Relaxed structures from a DFT study of an O vacancy in a stack of monoclinic HfO2(010) between TiN(001) electrodes with 7.5 more O per nm²

They can include metastable forms and reference structures, such as a clean host or a free molecule. Learned potentials proposed many of the starting structures, and made any amorphous part.

A periodic cell (Hf56N60O127Ti60), relaxed in HSE06:
303
Lattice="10.59 0 0 3.6134 10.0883 0 0.1705 -0.6816 30.7804" pbc="T T T"
Ti 1.627 4.256 0.057
Ti 3.909 5.941 0.081
Ti 12.735 8.458 0.076
Ti 3.286 1.742 0.194
N 10.093 4.876 0.245
N 8.288 7.262 0.182
N 1.222 2.153 0.346
N 3.589 3.849 0.319
N 5.976 5.51 0.253
N 12.432 6.382 0.288
N 10.72 8.862 0.287
N 9.613 0.35 0.364
N 5.301 1.421 0.38
N 7.543 3.111 0.369
N 4.277 7.98 0.373
N 6.555 9.697 0.38
Ti 10 4.735 2.109
Ti 8.33 7.24 2.106
N 7.395 0.915 2.242
Ti 9.46 0.492 2.271
Ti 5.346 1.308 2.334
Ti 1.167 2.198 2.337
Ti 7.671 2.99 2.288
N 12.091 4.282 2.278
N 8.023 5.155 2.315
Ti 5.986 5.579 2.332
N 3.907 5.942 2.31
Ti 12.418 6.35 2.349
N 12.752 8.464 2.343
Ti 10.677 8.927 2.292
N 0.928 0.047 2.396
N 3.265 1.753 2.367
N 9.747 2.608 2.403
N 5.63 3.446 2.4
Ti 3.657 3.866 2.41
N 10.351 6.789 2.413
N 6.304 7.612 2.396
Ti 4.227 8.026 2.392
N 8.634 9.305 2.39
Ti 6.597 9.657 2.353
Ti 12.056 4.274 4.428
Ti 0.892 0.091 4.484
N 9.439 0.485 4.461
Ti 7.388 0.908 4.473
N 5.337 1.331 4.485
Ti 3.294 1.724 4.462
N 1.21 2.167 4.46
Ti 9.717 2.636 4.453
N 7.702 3.036 4.484
Ti 5.679 3.437 4.49
N 3.573 3.849 4.467
N 10.059 4.696 4.455
Ti 8.041 5.109 4.486
N 5.979 5.519 4.472
Ti 3.899 5.952 4.473
N 12.41 6.385 4.474
Ti 10.348 6.795 4.46
N 8.33 7.208 4.491
Ti 6.333 7.63 4.519
N 4.226 8.055 4.479
Ti 12.71 8.467 4.455
N 10.688 8.869 4.462
Ti 8.672 9.269 4.492
N 6.59 9.737 4.486
N 3.257 1.769 6.549
N 12.086 4.293 6.55
N 8.039 5.115 6.533
Ti 4.143 8.038 6.536
N 12.759 8.458 6.545
N 8.642 9.296 6.543
N 0.921 0.064 6.579
Ti 9.431 0.508 6.611
Ti 1.203 2.247 6.593
N 9.755 2.599 6.557
N 5.637 3.44 6.603
Ti 3.571 3.877 6.555
Ti 5.97 5.553 6.597
N 3.892 5.962 6.636
Ti 12.403 6.326 6.614
N 10.366 6.75 6.633
Ti 6.633 9.707 6.609
N 7.381 0.902 6.704
Ti 5.315 1.325 6.674
Ti 7.712 2.977 6.654
N 6.298 7.622 6.668
Ti 10.718 8.915 6.657
Ti 10.06 4.665 6.841
Ti 8.389 7.169 6.835
N 9.475 0.392 8.565
N 5.162 1.466 8.583
N 1.244 2.209 8.569
N 3.52 3.922 8.577
N 4.212 8.055 8.627
N 10.844 8.795 8.577
N 6.58 9.751 8.601
N 7.67 3.042 8.658
N 5.958 5.521 8.656
N 12.414 6.396 8.693
N 8.294 7.031 8.699
Ti 0.9 0.072 8.75
N 10.104 4.642 8.764
Ti 5.653 3.446 8.871
Ti 3.891 5.963 8.864
Ti 6.175 7.649 8.887
Ti 7.501 0.788 8.985
Ti 3.128 1.998 9.145
Ti 12.844 8.383 9.214
Ti 10.435 6.921 9.26
Ti 9.654 2.647 9.512
Ti 12.124 4.197 9.453
Ti 7.981 5.143 9.563
Ti 8.277 9.865 9.698
O 6.42 0.315 10.423
O 1.041 0.372 10.483
O 8.615 1.317 10.572
O 5.546 3.333 10.634
O 2.69 3.054 10.659
O 3.725 0.868 10.762
O 10.868 3.108 10.788
O 3.903 5.881 10.797
O 9.314 6.194 10.823
O 11.299 7.819 10.802
O 6.038 7.939 10.793
O 8.605 3.747 10.957
O 11.948 5.3 10.989
O 6.901 5.537 11.043
O 13.632 8.413 10.984
O 8.518 8.621 11.083
Hf 4.794 9.121 11.906
Hf 10.234 4.745 11.953
Hf 5.144 4.789 11.956
Hf 10.245 9.158 12.018
Hf 12.852 6.822 12.107
Hf 7.57 7.081 12.175
Hf 2.981 1.958 12.369
Hf 8.315 2.115 12.373
O 1.467 0.778 13.016
O 6.792 0.869 12.986
O 4.441 3.269 13.242
O 11.355 5.892 13.284
O 6.086 5.986 13.284
O 9.747 3.299 13.404
O 3.474 5.693 13.416
O 8.739 5.74 13.445
O 3.667 8.228 13.43
O 6.344 8.435 13.38
O 11.653 8.363 13.383
O 7.094 3.332 13.488
O 9.015 8.275 13.472
O 9.377 0.835 13.618
O 1.861 3.183 13.609
O 4.121 0.816 13.658
Hf 11.016 1.935 14.43
Hf 5.713 1.965 14.391
Hf 4.921 7.01 14.537
Hf 10.236 6.974 14.537
Hf 3.074 4.214 14.894
Hf 8.377 4.228 14.902
Hf 7.595 9.275 14.88
Hf 12.888 9.259 14.855
O 0.381 0.227 15.57
O 5.691 0.254 15.568
O 4.738 5.312 15.663
O 10.013 5.308 15.682
O 4.267 2.832 15.937
O 11.456 7.907 15.949
O 9.636 2.83 15.987
O 6.953 2.851 15.971
O 3.492 7.886 16.033
O 6.156 7.915 15.953
O 8.792 7.896 16.042
O 3.012 0.273 16.323
O 8.327 0.255 16.326
O 7.402 5.346 16.279
O 12.694 5.322 16.264
Hf 5.748 4.235 17.048
Hf 11.046 4.198 17.036
Hf 10.226 9.288 17.046
Hf 4.921 9.281 17.056
Hf 3.052 1.964 17.472
Hf 8.348 1.957 17.479
Hf 7.526 7.012 17.5
Hf 12.808 6.994 17.498
O 1.336 0.913 18.155
O 6.636 0.907 18.166
O 5.831 5.937 18.204
O 11.135 5.931 18.207
O 4.487 3.336 18.502
O 9.775 3.327 18.523
O 3.662 8.383 18.55
O 8.96 8.393 18.548
O 1.838 3.347 18.583
O 7.134 3.349 18.605
O 6.31 8.397 18.592
O 11.606 8.392 18.594
O 3.183 5.927 18.928
O 8.473 5.934 18.933
O 3.979 0.908 18.969
O 9.276 0.891 18.959
Hf 5.703 1.959 19.645
Hf 10.991 1.952 19.64
Hf 4.88 7.002 19.647
Hf 10.179 6.999 19.641
Hf 3.113 4.221 20.072
Hf 8.409 4.22 20.078
Hf 7.588 9.268 20.078
Hf 12.879 9.263 20.083
O 0.397 0.228 20.756
O 5.69 0.238 20.764
O 4.814 5.292 20.792
O 10.111 5.29 20.792
O 1.682 2.833 21.115
O 6.974 2.837 21.129
O 6.154 7.875 21.111
O 11.45 7.873 21.119
O 4.328 2.838 21.175
O 9.622 2.829 21.176
O 3.51 7.886 21.224
O 8.804 7.89 21.205
O 7.456 5.291 21.524
O 12.76 5.284 21.523
O 3.038 0.226 21.56
O 8.333 0.228 21.561
Hf 5.767 4.224 22.232
Hf 11.059 4.211 22.223
Hf 4.94 9.259 22.251
Hf 10.233 9.264 22.25
Hf 3.065 1.94 22.665
Hf 8.353 1.937 22.678
Hf 7.542 7.009 22.67
Hf 12.834 6.992 22.681
O 1.339 0.884 23.373
O 6.633 0.884 23.395
O 11.183 5.876 23.446
O 5.883 5.893 23.467
O 4.496 3.337 23.692
O 9.787 3.331 23.681
O 6.335 8.39 23.729
O 8.979 8.387 23.743
O 1.835 3.311 23.769
O 7.121 3.316 23.774
O 3.683 8.386 23.786
O 11.626 8.373 23.755
O 8.567 5.914 24.038
O 3.258 5.917 24.073
O 3.985 0.912 24.162
O 9.263 0.888 24.165
Hf 10.98 1.947 24.841
Hf 10.208 6.997 24.823
Hf 5.687 1.962 24.869
Hf 4.91 7.017 24.85
Hf 3.065 4.214 25.186
Hf 8.341 4.248 25.186
Hf 7.55 9.288 25.306
Hf 12.863 9.258 25.328
O 5.578 0.3 26.111
O 10.856 0.307 26.052
O 11.487 7.89 26.241
O 6.142 7.993 26.203
O 1.639 2.786 26.345
O 6.919 2.856 26.34
O 9.558 2.945 26.252
O 4.316 2.999 26.298
O 4.51 5.534 26.304
O 9.832 5.482 26.279
O 8.831 7.927 26.318
O 12.487 5.234 26.441
O 7.217 5.322 26.441
O 3.547 7.951 26.48
O 8.172 0.266 26.742
O 2.903 0.352 26.704
Hf 10.261 9.108 27.353
Hf 5.006 9.254 27.366
Hf 10.998 4.142 27.547
Hf 5.718 4.399 27.619
Hf 8.323 2.066 27.706
Hf 3.183 2.104 27.818
Hf 2.829 6.436 27.771
Hf 8.323 6.487 27.767
O 10.05 2.604 28.642
O 4.932 2.811 28.744
O 11.662 5.687 28.68
O 6.616 5.922 28.739
O 9.957 7.478 28.767
O 1.939 3.284 28.932
O 7.266 3.405 28.92
O 9.245 5.035 28.9
O 4.07 5.343 28.926
O 7.694 8.117 28.942
O 0.633 0.262 28.965
O 13.015 7.892 29.091
O 5.281 8.166 29.08
O 6.338 -0.181 29.152
O 3.315 0.762 29.239
O 8.53 0.824 29.305
Ti 10.288 1.356 30.025
Ti 10.577 6.08 30.159
Ti 8.911 8.578 30.214
Ti 6.439 7.025 30.276
Ti 5.716 2.84 30.515
Ti 8.126 4.306 30.461
Ti 4.841 9.224 30.591
Ti 7.449 0.349 30.741

A periodic cell (Hf56N60O127Ti60), relaxed in HSE06:
303
Lattice="10.59 0 0 3.6134 10.0883 0 0.1705 -0.6816 30.7804" pbc="T T T"
Ti 1.616 4.24 0.077
Ti 3.912 5.953 0.131
Ti 12.723 8.511 0.078
Ti 3.286 1.766 0.215
N 8.293 7.261 0.188
N 1.211 2.177 0.343
N 3.574 3.86 0.319
N 10.08 4.893 0.251
N 5.962 5.531 0.259
N 12.425 6.395 0.304
N 10.711 8.9 0.287
N 9.618 0.353 0.366
N 5.294 1.429 0.383
N 7.532 3.135 0.373
N 4.269 7.994 0.378
N 6.572 9.691 0.384
Ti 10.009 4.736 2.138
Ti 8.317 7.241 2.131
N 7.377 0.943 2.241
Ti 9.448 0.519 2.306
Ti 7.684 3.02 2.266
N 12.083 4.308 2.277
N 8.014 5.163 2.319
N 3.888 5.97 2.31
Ti 12.395 6.4 2.316
N 12.739 8.469 2.345
Ti 10.656 8.934 2.305
N 0.928 0.049 2.371
Ti 5.33 1.342 2.361
N 3.263 1.748 2.358
Ti 1.16 2.162 2.357
N 9.72 2.635 2.398
N 5.622 3.45 2.404
Ti 3.6 3.873 2.425
Ti 5.978 5.586 2.351
N 10.354 6.809 2.399
N 6.288 7.632 2.391
Ti 4.244 8.07 2.398
N 8.629 9.323 2.397
Ti 6.595 9.67 2.362
N 9.433 0.508 4.445
Ti 12.069 4.256 4.437
Ti 0.867 0.139 4.487
Ti 7.389 0.882 4.471
N 5.321 1.351 4.488
Ti 3.265 1.821 4.457
N 1.191 2.201 4.452
Ti 9.729 2.629 4.454
N 7.684 3.051 4.485
Ti 5.64 3.5 4.497
N 3.565 3.865 4.48
N 10.044 4.711 4.458
Ti 8.021 5.143 4.482
N 5.968 5.535 4.461
Ti 3.881 5.915 4.464
N 12.402 6.399 4.468
Ti 10.341 6.845 4.46
N 8.323 7.218 4.489
Ti 6.315 7.594 4.543
N 4.208 8.065 4.477
Ti 12.688 8.518 4.455
N 10.676 8.888 4.463
Ti 8.67 9.262 4.487
N 6.577 9.754 4.487
Ti 1.176 2.231 6.547
Ti 3.533 3.87 6.527
N 12.074 4.325 6.55
N 8.022 5.121 6.546
Ti 4.154 8.094 6.543
N 12.745 8.473 6.54
N 8.632 9.324 6.54
N 0.91 0.084 6.577
Ti 9.408 0.524 6.575
Ti 5.303 1.327 6.63
N 3.249 1.776 6.572
N 9.727 2.629 6.568
N 5.627 3.435 6.605
Ti 5.966 5.575 6.575
N 3.871 5.975 6.637
N 10.362 6.768 6.648
Ti 10.693 8.918 6.639
Ti 6.622 9.73 6.587
N 7.359 0.929 6.697
Ti 7.718 3.013 6.667
Ti 12.381 6.366 6.652
N 6.277 7.657 6.675
Ti 10.051 4.691 6.819
Ti 8.366 7.183 6.773
N 9.448 0.421 8.543
N 5.184 1.448 8.593
N 1.167 2.227 8.588
N 7.663 3.058 8.644
N 3.522 3.934 8.606
N 4.205 8.061 8.594
N 10.838 8.817 8.576
N 6.548 9.782 8.613
Ti 0.902 0.197 8.708
N 5.924 5.551 8.655
N 12.423 6.504 8.656
N 8.286 7.073 8.689
Ti 5.58 3.417 8.846
N 10.04 4.683 8.76
Ti 3.889 5.888 8.79
Ti 6.186 7.685 8.778
Ti 7.456 0.807 8.961
Ti 12.826 8.412 9.127
Ti 3.164 1.951 9.158
Ti 10.358 6.904 9.247
Ti 9.619 2.641 9.436
Ti 12.124 4.029 9.443
Ti 7.933 5.129 9.481
Ti 4.658 -0.198 9.657
O 6.406 0.328 10.434
O 0.977 0.382 10.471
O 8.585 1.316 10.539
O 5.543 3.294 10.641
O 3.709 0.869 10.819
O 2.676 3.088 10.759
O 10.816 3.088 10.786
O 3.845 5.871 10.791
O 9.24 6.211 10.824
O 11.23 7.806 10.808
O 6.024 7.931 10.789
O 8.54 3.748 10.943
O 11.859 5.314 10.916
O 13.582 8.394 10.94
O 6.861 5.53 11.009
O 8.483 8.649 11.1
Hf 4.747 9.096 11.809
Hf 10.169 4.736 11.88
Hf 5.138 4.791 11.87
Hf 12.793 6.768 11.969
Hf 10.206 9.159 11.991
Hf 7.532 7.086 12.095
Hf 8.238 2.131 12.299
Hf 2.979 1.93 12.378
O 1.414 0.791 12.937
O 6.741 0.88 12.989
O 6.065 5.984 13.246
O 4.406 3.301 13.256
O 11.352 5.808 13.267
O 9.711 3.251 13.361
O 3.47 5.762 13.407
O 3.669 8.285 13.434
O 11.602 8.311 13.387
O 6.326 8.446 13.395
O 9.293 0.744 13.528
O 7.066 3.339 13.509
O 8.727 5.719 13.456
O 8.991 8.264 13.481
O 4.12 0.817 13.686
O 1.893 2.979 14.162
Hf 10.861 1.765 14.313
Hf 5.71 1.956 14.398
Hf 10.23 6.942 14.475
Hf 4.972 7.078 14.473
Hf 3.233 4.341 14.801
Hf 12.854 9.158 14.813
Hf 8.395 4.214 14.874
Hf 7.616 9.253 14.865
O 0.35 0.201 15.57
O 5.69 0.261 15.603
O 10.002 5.32 15.702
O 4.814 5.359 15.664
O 11.473 7.84 15.947
O 6.997 2.827 15.982
O 9.765 2.803 15.992
O 4.267 2.871 15.987
O 3.494 7.839 16.017
O 6.175 7.925 15.961
O 8.812 7.89 16.054
O 8.335 0.222 16.299
O 3.008 0.293 16.302
O 2.106 5.122 16.305
O 7.438 5.318 16.296
Hf 4.939 9.266 17.05
Hf 10.248 9.262 17.038
Hf 5.784 4.226 17.058
Hf 10.975 4.326 17.135
Hf 8.376 1.923 17.461
Hf 7.551 7 17.503
Hf 12.848 6.991 17.488
Hf 3.189 1.869 17.564
O 1.396 0.903 18.142
O 6.686 0.877 18.185
O 5.853 5.924 18.215
O 11.112 5.958 18.208
O 1.88 3.305 18.438
O 4.553 3.298 18.546
O 9.795 3.331 18.544
O 3.684 8.356 18.526
O 7.181 3.324 18.61
O 6.332 8.391 18.596
O 8.987 8.385 18.563
O 11.651 8.357 18.592
O 9.323 0.869 18.93
O 3.192 5.903 18.908
O 8.496 5.926 18.938
O 4.06 0.857 18.977
Hf 11.015 1.932 19.636
Hf 5.781 1.942 19.687
Hf 4.901 6.993 19.658
Hf 10.179 7.028 19.698
Hf 3.152 4.208 20.07
Hf 8.43 4.218 20.101
Hf 7.612 9.223 20.118
Hf 12.899 9.256 20.098
O 0.427 0.215 20.739
O 5.716 0.213 20.788
O 4.826 5.276 20.789
O 10.138 5.285 20.787
O 1.718 2.842 21.046
O 7.011 2.834 21.142
O 6.175 7.86 21.112
O 11.47 7.881 21.127
O 4.363 2.819 21.179
O 9.657 2.818 21.172
O 3.529 7.878 21.213
O 8.825 7.865 21.215
O 3.058 0.22 21.547
O 2.201 5.277 21.51
O 7.472 5.289 21.529
O 8.365 0.234 21.555
Hf 11.094 4.2 22.23
Hf 5.789 4.216 22.261
Hf 4.964 9.25 22.272
Hf 10.269 9.266 22.297
Hf 3.1 1.927 22.682
Hf 8.391 1.937 22.706
Hf 7.561 6.992 22.708
Hf 12.863 6.979 22.7
O 1.359 0.887 23.358
O 6.669 0.884 23.408
O 11.198 5.874 23.43
O 5.895 5.892 23.47
O 1.865 3.307 23.745
O 4.519 3.328 23.695
O 9.815 3.324 23.676
O 6.356 8.391 23.729
O 9.004 8.373 23.746
O 7.146 3.32 23.772
O 3.707 8.372 23.78
O 11.656 8.366 23.76
O 8.583 5.9 24.049
O 3.271 5.904 24.075
O 4.012 0.896 24.151
O 9.291 0.875 24.168
Hf 10.229 6.98 24.847
Hf 11 1.945 24.861
Hf 5.707 1.965 24.9
Hf 4.92 7.007 24.88
Hf 3.08 4.203 25.217
Hf 8.353 4.241 25.224
Hf 7.569 9.288 25.331
Hf 12.882 9.254 25.356
O 10.884 0.297 26.05
O 5.599 0.292 26.112
O 11.507 7.878 26.246
O 6.162 7.987 26.208
O 1.662 2.789 26.332
O 6.949 2.848 26.333
O 9.58 2.928 26.252
O 4.332 2.97 26.294
O 4.531 5.509 26.289
O 9.851 5.469 26.274
O 8.853 7.92 26.319
O 12.503 5.235 26.453
O 7.231 5.322 26.458
O 3.571 7.941 26.485
O 2.924 0.348 26.707
O 8.193 0.255 26.75
Hf 10.279 9.099 27.377
Hf 5.031 9.251 27.394
Hf 11.012 4.139 27.579
Hf 8.332 2.064 27.732
Hf 5.725 4.421 27.674
Hf 3.2 2.103 27.849
Hf 2.826 6.438 27.807
Hf 8.331 6.497 27.792
O 10.055 2.6 28.649
O 11.667 5.689 28.695
O 4.938 2.816 28.758
O 6.629 5.931 28.756
O 9.964 7.482 28.769
O 1.942 3.288 28.925
O 7.28 3.421 28.91
O 9.258 5.038 28.899
O 4.083 5.35 28.926
O 7.695 8.129 28.938
O 0.627 0.258 28.968
O 6.311 -0.168 29.145
O 12.999 7.913 29.085
O 5.282 8.159 29.09
O 3.298 0.755 29.248
O 8.509 0.829 29.32
Ti 10.279 1.342 30.045
Ti 10.569 6.079 30.191
Ti 8.896 8.598 30.226
Ti 6.439 7.036 30.312
Ti 8.128 4.328 30.469
Ti 5.705 2.846 30.553
Ti 4.847 9.232 30.605
Ti 7.415 0.354 30.763

A periodic cell (Hf56N60O127Ti60, net moment 1 μB), relaxed in HSE06:
303
Lattice="10.59 0 0 3.6134 10.0883 0 0.1705 -0.6816 30.7804" pbc="T T T"
Ti 1.62 4.233 0.055
Ti 3.924 5.94 0.122
Ti 12.72 8.489 0.079
Ti 3.285 1.765 0.208
N 8.296 7.263 0.188
N 1.218 2.173 0.34
N 3.583 3.854 0.317
N 10.099 4.881 0.25
N 5.972 5.523 0.255
N 12.43 6.396 0.309
N 10.719 8.902 0.286
N 9.615 0.353 0.367
N 5.306 1.416 0.382
N 7.541 3.127 0.375
N 4.283 7.989 0.381
N 6.567 9.691 0.383
Ti 10.012 4.74 2.127
Ti 8.333 7.239 2.11
Ti 9.464 0.509 2.28
N 7.393 0.937 2.258
Ti 5.326 1.338 2.345
Ti 7.699 3.003 2.265
N 12.096 4.298 2.29
N 8.029 5.158 2.313
N 3.898 5.963 2.309
Ti 12.421 6.378 2.32
N 12.757 8.466 2.344
Ti 10.685 8.929 2.338
N 0.933 0.047 2.382
N 3.279 1.74 2.355
Ti 1.175 2.163 2.369
N 9.731 2.625 2.394
N 5.63 3.442 2.409
Ti 3.626 3.869 2.415
Ti 5.984 5.579 2.364
N 10.358 6.798 2.408
N 6.304 7.627 2.404
Ti 4.227 8.063 2.398
N 8.63 9.32 2.398
Ti 6.61 9.655 2.358
Ti 12.058 4.24 4.439
Ti 0.889 0.136 4.49
N 9.442 0.502 4.458
Ti 7.394 0.874 4.473
N 5.345 1.34 4.484
Ti 3.265 1.816 4.455
N 1.209 2.19 4.458
Ti 9.757 2.615 4.453
N 7.695 3.043 4.489
Ti 5.682 3.491 4.497
N 3.579 3.858 4.479
N 10.061 4.702 4.461
Ti 8.03 5.144 4.489
N 5.982 5.528 4.465
Ti 3.9 5.904 4.469
N 12.412 6.393 4.472
Ti 10.356 6.834 4.464
N 8.336 7.217 4.493
Ti 6.335 7.581 4.535
N 4.23 8.053 4.485
Ti 12.695 8.521 4.459
N 10.684 8.882 4.47
Ti 8.691 9.258 4.491
N 6.585 9.747 4.492
Ti 3.55 3.876 6.547
N 12.093 4.31 6.547
N 8.045 5.119 6.542
Ti 4.132 8.085 6.532
N 8.638 9.319 6.546
N 0.922 0.067 6.583
Ti 9.427 0.526 6.613
N 3.273 1.761 6.564
Ti 1.201 2.218 6.559
N 9.745 2.613 6.578
N 5.637 3.437 6.602
Ti 5.973 5.562 6.565
N 3.885 5.977 6.643
Ti 12.402 6.338 6.641
N 10.373 6.758 6.645
N 12.763 8.46 6.558
Ti 10.722 8.919 6.614
Ti 6.657 9.712 6.606
N 7.381 0.924 6.695
Ti 5.304 1.349 6.668
Ti 7.744 2.993 6.677
N 6.299 7.643 6.673
Ti 10.066 4.675 6.821
Ti 8.397 7.169 6.821
N 9.475 0.404 8.559
N 5.184 1.457 8.589
N 1.238 2.22 8.578
N 3.521 3.927 8.586
N 4.216 8.063 8.614
N 10.841 8.819 8.584
N 6.574 9.781 8.603
Ti 0.913 0.12 8.734
N 7.669 3.078 8.652
N 5.961 5.533 8.672
N 12.41 6.429 8.684
N 8.298 7.054 8.693
N 10.093 4.648 8.763
Ti 3.897 5.948 8.831
Ti 6.179 7.628 8.838
Ti 5.645 3.465 8.855
Ti 7.473 0.768 8.978
Ti 3.146 2.004 9.149
Ti 10.417 6.935 9.248
Ti 12.852 8.397 9.172
Ti 12.117 4.161 9.43
Ti 9.648 2.648 9.479
Ti 7.972 5.136 9.518
Ti 8.267 9.872 9.683
O 6.407 0.327 10.441
O 1.023 0.376 10.481
O 8.596 1.314 10.554
O 5.544 3.315 10.63
O 2.685 3.069 10.688
O 3.72 0.877 10.778
O 10.851 3.098 10.786
O 3.88 5.883 10.802
O 9.292 6.204 10.825
O 11.277 7.815 10.811
O 6.039 7.927 10.789
O 8.584 3.744 10.95
O 11.923 5.297 10.971
O 6.895 5.525 11.034
O 13.618 8.407 10.962
O 8.504 8.632 11.088
Hf 10.209 4.741 11.92
Hf 5.153 4.79 11.908
Hf 4.781 9.102 11.86
Hf 12.83 6.802 12.043
Hf 10.227 9.158 12.008
Hf 7.56 7.076 12.135
Hf 8.281 2.122 12.334
Hf 2.969 1.956 12.37
O 1.444 0.771 12.987
O 6.777 0.869 12.998
O 4.429 3.287 13.242
O 11.359 5.858 13.279
O 6.083 5.983 13.266
O 9.729 3.274 13.382
O 3.48 5.726 13.418
O 3.665 8.25 13.427
O 11.629 8.342 13.388
O 6.333 8.436 13.388
O 7.08 3.333 13.492
O 8.737 5.729 13.451
O 9.003 8.27 13.476
O 9.353 0.795 13.576
O 4.114 0.819 13.661
O 1.869 3.112 13.789
Hf 10.937 1.845 14.369
Hf 5.708 1.96 14.387
Hf 4.953 7.047 14.502
Hf 10.231 6.957 14.508
Hf 3.157 4.291 14.832
Hf 12.87 9.205 14.839
Hf 8.378 4.22 14.887
Hf 7.6 9.269 14.873
O 0.357 0.213 15.575
O 5.68 0.259 15.584
O 4.785 5.333 15.65
O 10.014 5.302 15.687
O 11.461 7.87 15.949
O 6.953 2.838 15.974
O 9.663 2.815 15.982
O 4.236 2.856 15.951
O 3.49 7.858 16.025
O 6.163 7.922 15.959
O 8.797 7.891 16.046
O 8.32 0.235 16.309
O 2.998 0.287 16.309
O 2.111 5.224 16.284
O 7.421 5.329 16.291
Hf 10.229 9.271 17.04
Hf 5.757 4.231 17.052
Hf 11.007 4.232 17.082
Hf 4.924 9.272 17.058
Hf 3.102 1.923 17.525
Hf 8.35 1.935 17.47
Hf 7.534 7.005 17.501
Hf 12.82 6.98 17.492
O 1.354 0.905 18.156
O 6.65 0.887 18.175
O 5.834 5.93 18.206
O 11.122 5.923 18.203
O 4.512 3.315 18.518
O 9.777 3.322 18.529
O 3.665 8.366 18.54
O 1.855 3.329 18.553
O 7.148 3.333 18.606
O 6.314 8.392 18.594
O 8.967 8.383 18.554
O 11.62 8.364 18.59
O 9.289 0.877 18.946
O 3.182 5.912 18.922
O 8.476 5.926 18.937
O 4.005 0.882 18.966
Hf 10.994 1.939 19.648
Hf 5.73 1.948 19.663
Hf 4.883 6.994 19.653
Hf 10.175 7.001 19.662
Hf 3.121 4.212 20.08
Hf 8.41 4.215 20.09
Hf 7.593 9.243 20.097
Hf 12.88 9.253 20.089
O 0.401 0.216 20.751
O 5.693 0.223 20.773
O 4.816 5.281 20.792
O 10.118 5.279 20.789
O 1.689 2.829 21.1
O 6.982 2.831 21.134
O 6.158 7.864 21.112
O 11.452 7.87 21.12
O 4.335 2.824 21.176
O 9.628 2.819 21.175
O 3.512 7.877 21.221
O 8.808 7.873 21.207
O 7.458 5.284 21.529
O 12.766 5.276 21.522
O 3.039 0.22 21.553
O 8.339 0.225 21.557
Hf 5.77 4.216 22.247
Hf 11.066 4.201 22.231
Hf 4.945 9.25 22.263
Hf 10.242 9.259 22.269
Hf 3.072 1.93 22.675
Hf 8.361 1.93 22.693
Hf 7.544 6.997 22.688
Hf 12.841 6.983 22.692
O 1.341 0.879 23.37
O 6.641 0.878 23.399
O 11.182 5.871 23.441
O 5.881 5.888 23.469
O 4.497 3.329 23.692
O 9.791 3.321 23.68
O 6.338 8.385 23.729
O 8.983 8.375 23.743
O 1.84 3.305 23.764
O 7.125 3.312 23.774
O 3.686 8.374 23.786
O 11.631 8.366 23.756
O 8.567 5.902 24.044
O 3.256 5.906 24.076
O 3.99 0.899 24.158
O 9.268 0.876 24.167
Hf 10.209 6.985 24.834
Hf 10.981 1.941 24.854
Hf 5.688 1.96 24.885
Hf 4.907 7.007 24.866
Hf 3.064 4.204 25.204
Hf 8.338 4.239 25.207
Hf 7.551 9.283 25.318
Hf 12.864 9.251 25.343
O 5.58 0.291 26.111
O 10.86 0.298 26.053
O 11.487 7.881 26.241
O 6.142 7.986 26.206
O 1.64 2.784 26.342
O 6.926 2.848 26.338
O 9.56 2.933 26.255
O 4.316 2.978 26.293
O 4.514 5.517 26.299
O 9.836 5.47 26.278
O 8.833 7.918 26.318
O 12.49 5.231 26.453
O 7.219 5.318 26.453
O 3.551 7.94 26.486
O 2.905 0.345 26.705
O 8.174 0.257 26.748
Hf 10.262 9.098 27.363
Hf 5.01 9.248 27.381
Hf 10.997 4.139 27.561
Hf 8.319 2.061 27.722
Hf 5.714 4.411 27.651
Hf 3.19 2.095 27.833
Hf 2.828 6.429 27.796
Hf 8.323 6.489 27.783
O 10.046 2.601 28.647
O 4.931 2.809 28.746
O 11.663 5.68 28.695
O 6.616 5.929 28.746
O 9.96 7.476 28.769
O 1.938 3.281 28.929
O 7.265 3.409 28.923
O 9.246 5.034 28.906
O 4.077 5.342 28.931
O 7.693 8.121 28.941
O 0.63 0.263 28.969
O 6.321 -0.177 29.145
O 13.007 7.897 29.091
O 5.279 8.164 29.088
O 3.312 0.755 29.245
O 8.517 0.823 29.316
Ti 10.283 1.353 30.036
Ti 10.568 6.082 30.172
Ti 8.895 8.597 30.225
Ti 6.437 7.027 30.296
Ti 5.719 2.841 30.527
Ti 8.125 4.314 30.477
Ti 4.852 9.231 30.599
Ti 7.433 0.323 30.748
